First-principles data

spinel magnesium gallate (Fd-3m)
functional: r2SCAN shifted to the HSE06 gap
direct absorption edge (α = 10 μm⁻¹): 6.01 eV
α at 589 nm (direct transitions only): 0.00 per μm
photovoltaic efficiency limit of a 0.5 μm film from direct optical transitions: 0.0 %

Ba3CdRe2O9 (P-3m1)
functional: r2SCAN shifted to the HSE06 gap
direct absorption edge (α = 10 μm⁻¹): 1.58 eV
photovoltaic efficiency limit of a 0.5 μm film from direct optical transitions: 30.2 %